Simulation summary

hydroxylated (0001) surface of wurtzite ZnO with 5.6 bridging OH groups per nm², surface Zn atom (bonded to 4 O; 1.2 Å below the adsorbate-free surface's top heavy atom) beside intact adsorbed trisilylamine, coverage 0.92 × 10¹⁴ cm⁻²; r2SCAN on r2SCAN+rVV10 geometries (remark: the slab has an unscreened polarization field; at best metastable, as a reacted form is lower; a bond of the surface opens); ground-state QTAIM charge of Zn: 1.28 e; Bader charge on core-ionised Zn, counting the hole's positive charge: 1.84 e
zinc-blende ZnS, Na replacing Zn (NaZn), charge -1, atom: Zn with 4 S at 2.28 to 2.35 Å, 3.8 Å from the defect; DFT-r2SCAN; Zn Bader charge q (ground state): 0.94 e; change in Zn Bader charge relative to the perfect crystal: 0.00 e
Nb in Im3̄m, cubic, diffusion of interstitial Zn; DFT-r2SCAN; QTAIM charge of Zn in the ground-state configuration: -0.98 e; magnetic moment of Zn in the lowest-energy state: 0 Bohr magnetons; defect-induced volume change upon relaxation, lowest-energy state: 21.6 Å3; d_min(Zn-Nb) in the lowest-energy configuration: 2.35 Å
clean (110)-oriented InAs surface, Zn atom (in C2H5Zn; bonded to C, and to As of the surface) of the adsorbed product of the step ZnEt2 → ZnEt* + Et*, coverage 0.64 × 10¹⁴ cm⁻²; r2SCAN on r2SCAN+rVV10 geometries (remark: the product may have lower forms); ground-state QTAIM charge of Zn: 0.62 e; Bader charge on core-ionised Zn, counting the hole's positive charge: 0.99 e; core-hole-induced increase in the adsorbate's Bader electron count (overestimates CT): 0.46